crystal, symmetry, functional, result
ZrCuTlS3, Cmcm, "r²SCAN, averaged at 300 K", mean hole mass 0.74 mₑ
Tl2SeO3 (thallium selenite), Cc, "r²SCAN, averaged at 300 K", mean hole mass 2.48 mₑ
AlGeSe, R-3m, "r²SCAN+rVV10, averaged at 300 K", mean hole mass 0.41 mₑ
ScTlCs2I6, Fm-3m, "r²SCAN, averaged at 300 K", mean hole mass 1.295 mₑ
Pb2KSe2Br, I4/mmm, "r²SCAN, averaged at 300 K", mean hole mass 0.24 mₑ
Sn2ZnMgO6, R3, "r²SCAN, averaged at 300 K", mean hole mass 3.22 mₑ
ICl (iodine monochloride), P2_1/c, "r²SCAN+rVV10, averaged at 300 K", mean hole mass 3.14 mₑ
Zn5Se4I2, P-4m2, "r²SCAN, averaged at 300 K", mean hole mass 1.27 mₑ
Hg2O (mercury(I) oxide), C2/c, "r²SCAN, averaged at 300 K", mean hole mass 0.54 mₑ
ZnCd2Si2O7, P-42_1m, "r²SCAN, averaged at 300 K", mean hole mass 7.25 mₑ
Cd2P2Se6 (cadmium phosphorus triselenide), R-3, "a calculation of effective masses (r²SCAN on HSE06+D3's structure, without spin-orbit coupling)", mean hole mass 1.05 mₑ; density-of-states mass of the electrons 0.29 mₑ; electron mass in the lightest direction 0.16 mₑ; electron mass in the heaviest direction 1.03 mₑ; electrons' distance to the next band at their edge 0.91 eV; density-of-states mass of the holes 4.29 mₑ
NaSr2SbO, Cmcm, "r²SCAN, averaged at 300 K", mean hole mass 0.61 mₑ